Compound & Symmetry & Method & Remark & Energy of mixing from RaIrPtO6 and RaIrPtSe6 in the P312 structure [meV/atom] \\
\hline
RaIrPtSe$_{5}$O & P1, triclinic & DFT-r2SCAN & doubtful: the cell and its end members may not have kept one structure & -32.67 \\
RaIrPtSe$_{2}$O$_{4}$ & C2, monoclinic & mBEEF & doubtful: it includes the strain energy of another functional's geometry & 137.0 \\